Calculated properties

Within TASK, an O vacancy with added Cl near the interface of amorphous HfO2 on amorphous In2O3 (2.4 Å into the amorphous In2O3 from interface 1) (remark: one site in one model; shallow levels aren't counted; includes a wider rearrangement of the stack) is found to have a lowest-formation-energy charge state with the Fermi level at the valence band edge of amorphous In2O3 of 3 e and a q at EF = E_CBM of amorphous In2O3 of 1 e.